Simulation summary

Compound	Symmetry	System	Method	Remark	Result
ordered Hf0.5Ti0.5Si	P21/m	-	DFT-LDA	-	density of states within about 0.4 eV of the Fermi level 0.375 states/eV per atom
NbWSe4	Pmma	selenium-site arsenic (As_Se) (next to 1 Nb and 2 W), 1 in 16	PBE+D3(BJ)	-	density of states within about 0.4 eV of the Fermi level 0.508 states/eV per atom
germanium arsenide	P4/mmm	-	DFT (PBEsol)	-	density of states within about 0.4 eV of the Fermi level 0.409 states/eV per atom; energy of mixing from Ge and As in the Pm-3m structure -50.63 meV/atom
NbTaS2Se2	-	sheet	DFT (PBE)	doubtful	density of states within about 0.4 eV of the Fermi level 0.646 states/eV per atom